First-principles data

Calculations on P63/mmc WSe2(0001) on P-4m2 AlGaAs2(112) [zincblende (110)] with r²SCAN+rVV10 yield a work of interfacial separation of 0.26 J m⁻², a d<sub>min</sub> (film–substrate) of 3.54 Å and an interface dipole Δ of -0.03 eV.
With r²SCAN with HSE06 band edges, we obtain for YAs on ZnSe(001) (remark: this method failed a lab check: a barrier's change between two contacts on one III–V crystal; this method failed a lab check: a barrier's change between two nitrides or other such compounds on Si or Ge) an n-type Schottky barrier height of 0.99 eV and a p-type Schottky barrier height of 1.30 eV.